indium gallium oxide (amorphous, 1 In per 5 Ga), Ga atom (bonded to 4 O; 2.29 Å from the defect) at an O vacancy (charge +2; the missing O was bonded to 3 Ga; nearest metals Ga at 2.1 Å, Ga at 2.3 Å, Ga at 2.7 Å, Ga at 2.7 Å and Ga at 3.8 Å) by HSE06 on r²SCAN geometries (remark: such values missed their lab check; a learned potential made the glass; the sign means little, as η is near 1) → quadrupole interaction constant C_Q of the ⁷¹Ga nucleus 27.2 MHz
amorphous In-Ga-Zn oxide (In:Ga:Zn = 1:4:1), Ga atom (bonded to 5 O; 3.34 Å from the defect) at interstitial H (charge -1; as H on metal; nearest metals Ga at 1.7 Å, Zn at 1.8 Å, Ga at 2.8 Å, Ga at 3.0 Å and Ga at 3.1 Å) by HSE06 on r²SCAN geometries (remark: such values missed their lab check; a learned potential made the glass; usually not the lowest form at this charge) → quadrupole interaction constant C_Q of the ⁷¹Ga nucleus -22.5 MHz
amorphous InGaZnO4 of low density (4.75 g/cm³), Ga atom (bonded to 4 O; 3.05 Å from the defect) at an O vacancy with one H 4.1 Å away (charge +1; as H on metal; the missing O was bonded to 2 Ga and 1 Zn; the metals nearest to the vacant site are Zn at 2.0 Å, Ga at 2.5 Å, Ga at 3.3 Å, In at 3.6 Å and In at 3.7 Å) by r2SCAN (remark: such values missed their lab check; a learned potential made the glass; includes a lasting rearrangement of the glass) → quadrupole interaction constant C_Q of the ⁷¹Ga nucleus -9.7 MHz, asymmetry parameter of the nuclear quadrupole interaction 0.69
amorphous Ga-Zn oxide (Ga:Zn = 2:1), Ga atom (bonded to 4 O; 2.81 Å from the defect) at an O vacancy holding two H (charge 0; as two H on metals; the missing O was bonded to 2 Ga and 1 Zn; nearest metals Ga at 1.7 Å, Zn at 1.8 Å, Ga at 2.1 Å, Ga at 3.0 Å and Ga at 3.3 Å) by HSE06 on r²SCAN geometries (remark: such values missed their lab check; a learned potential made the glass; the sign means little, as η is near 1) → quadrupole interaction constant C_Q of the ⁷¹Ga nucleus 15.6 MHz
amorphous phase of In-Ga-Zn-O with 3:2:1 cation stoichiometry, Ga atom (bonded to 4 O; 3.90 Å from the defect) at interstitial H (charge -1; as a hydroxyl; nearest metals Ga at 2.6 Å, Ga at 2.6 Å, In at 2.6 Å, Ga at 2.6 Å and In at 2.7 Å) by LAK on r²SCAN geometries (remark: such values missed their lab check; a learned potential made the glass; it may ionize in a larger cell; metals trap two of the electrons, and in HSE06 such forms are almost never as stable as charge +1) → quadrupole interaction constant C_Q of the ⁷¹Ga nucleus -17.5 MHz
amorphous In-Ga-Zn oxide (In:Ga:Zn = 2:1:3), Ga atom (bonded to 4 O; 3.68 Å from the defect) at an O vacancy (charge +2; the missing O was bonded to 1 In, 1 Ga and 2 Zn; nearest metals Zn at 2.2 Å, Ga at 2.3 Å, Zn at 2.4 Å, In at 2.6 Å and Zn at 3.4 Å) by HSE06 on r²SCAN geometries (remark: such values missed their lab check; a learned potential made the glass) → quadrupole interaction constant C_Q of the ⁷¹Ga nucleus 20.2 MHz
indium gallium oxide (amorphous, 1 In per 2 Ga), Ga atom (bonded to 4 O at 1.83 to 1.87 Å) (the higher in coupling of 2 such), defect-free quenched configuration #7 by r2SCAN (remark: such values missed their lab check; a learned potential made the glass) → quadrupole interaction constant C_Q of the ⁷¹Ga nucleus 11.8 MHz, asymmetry parameter of the nuclear quadrupole interaction 0.53
non-crystalline Ga₂O₃, Ga atom (bonded to 6 O; 3.92 Å from the defect) at interstitial H (charge -1; as a hydroxyl; nearest metals Ga at 2.4 Å, Ga at 2.5 Å, Ga at 2.6 Å, Ga at 2.6 Å and Ga at 2.9 Å) by r2SCAN (remark: such values missed their lab check; a learned potential made the glass; metals trap two of the electrons; includes a lasting rearrangement of the glass) → quadrupole interaction constant C_Q of the ⁷¹Ga nucleus -25.3 MHz, asymmetry parameter of the nuclear quadrupole interaction 0.49
gallium zinc oxide (amorphous, 5 Ga per 1 Zn), Ga atom (bonded to 5 O; 3.98 Å from the defect) at an O vacancy (charge +2; the missing O was bonded to 2 Ga and 1 Zn; nearest metals Zn at 2.2 Å, Ga at 2.4 Å, Ga at 2.9 Å, Zn at 3.3 Å and Ga at 3.3 Å) by r2SCAN (remark: such values missed their lab check; a learned potential made the glass; includes a lasting rearrangement of the glass) → quadrupole interaction constant C_Q of the ⁷¹Ga nucleus 7.3 MHz, asymmetry parameter of the nuclear quadrupole interaction 0.69
amorphous In-Ga-Zn oxide (In:Ga:Zn = 2:3:1), Ga atom (bonded to 5 O; 3.90 Å from the defect) at an O vacancy with one H 2.1 Å away (charge -1; as H on metal; the missing O was bonded to 1 In and 2 Ga; the metals nearest to the vacant site are Ga at 1.6 Å, Ga at 1.6 Å, In at 2.3 Å, Ga at 3.5 Å and Ga at 3.8 Å) by r2SCAN (remark: such values missed their lab check; a learned potential made the glass; metals trap two of the electrons, and in HSE06 such forms are almost never as stable as charge +1) → quadrupole interaction constant C_Q of the ⁷¹Ga nucleus -35.8 MHz, asymmetry parameter of the nuclear quadrupole interaction 0.58
indium gallium oxide (amorphous, 3 In per 1 Ga), Ga atom (bonded to 5 O at 1.86 to 2.00 Å), defect-free quenched configuration #6 by r2SCAN (remark: such values missed their lab check; a learned potential made the glass; the sign means little, as η is near 1) → quadrupole interaction constant C_Q of the ⁷¹Ga nucleus 21.2 MHz, asymmetry parameter of the nuclear quadrupole interaction 0.99
indium gallium oxide (amorphous, 2 In per 1 Ga), Ga atom (bonded to 4 O at 1.83 to 1.90 Å), defect-free quenched configuration #6 by r2SCAN (remark: such values missed their lab check; a learned potential made the glass) → quadrupole interaction constant C_Q of the ⁷¹Ga nucleus 10.0 MHz, asymmetry parameter of the nuclear quadrupole interaction 0.66
gallium zinc oxide (amorphous, 1 Ga per 2 Zn), Ga atom (bonded to 4 O; 2.53 Å from the defect) at an O vacancy holding two H (charge +2; as one H on metal and a hydroxyl; the missing O was bonded to 1 Ga and 3 Zn; nearest metals Zn at 1.7 Å, Zn at 2.0 Å, Zn at 2.9 Å, Ga at 3.0 Å and Zn at 3.1 Å) by LAK on r²SCAN geometries (remark: such values missed their lab check; a learned potential made the glass; includes a lasting rearrangement of the glass) → quadrupole interaction constant C_Q of the ⁷¹Ga nucleus 19.5 MHz
amorphous phase of In-Ga-Zn-O with 1:2:1 cation stoichiometry, Ga atom (bonded to 5 O at 1.81 to 2.07 Å), defect-free quenched configuration #7 by HSE06 on r²SCAN geometries (remark: such values missed their lab check; a learned potential made the glass) → quadrupole interaction constant C_Q of the ⁷¹Ga nucleus 19.5 MHz
amorphous phase of In-Ga-Zn-O with 1:3:2 cation stoichiometry, Ga atom (neighbours O at 1.88, 1.90, 1.98, 1.99 and 2.08 Å; nearest metal Ga at 2.95 Å; 2.54 Å from the defect) at interstitial H (charge +1; as a hydroxyl; nearest metals Ga at 2.5 Å, Ga at 2.5 Å, Ga at 3.3 Å, Zn at 3.4 Å and Ga at 3.5 Å) by HSE06 on r²SCAN geometries (remark: such values missed their lab check; a learned potential made the glass) → quadrupole interaction constant C_Q of the ⁷¹Ga nucleus -13.7 MHz, asymmetry parameter of the nuclear quadrupole interaction 0.60
gallium zinc oxide (amorphous, 1 Ga per 1 Zn), Ga atom (bonded to 5 O; 2.64 Å from the defect) at an O vacancy holding one H (charge -1; as H on metal; the missing O was bonded to 2 Ga and 1 Zn; nearest metals Ga at 1.2 Å, Ga at 1.7 Å, Zn at 2.7 Å, Ga at 3.5 Å and Zn at 3.6 Å) by LAK on r²SCAN geometries (remark: such values missed their lab check; a learned potential made the glass; metals trap two of the electrons) → quadrupole interaction constant C_Q of the ⁷¹Ga nucleus -22.8 MHz
amorphous phase of In-Ga-Zn-O with 1:1:4 cation stoichiometry, Ga atom (bonded to 4 O; 3.28 Å from the defect) at interstitial H (charge -1; as a hydroxyl; nearest metals Zn at 2.3 Å, Zn at 2.5 Å, Zn at 2.5 Å, Zn at 2.6 Å and Ga at 2.9 Å) by LAK on r²SCAN geometries (remark: such values missed their lab check; a learned potential made the glass; it may ionize in a larger cell; metals trap two of the electrons, and in HSE06 such forms are almost never as stable as charge +1; includes a lasting rearrangement of the glass) → quadrupole interaction constant C_Q of the ⁷¹Ga nucleus 21.9 MHz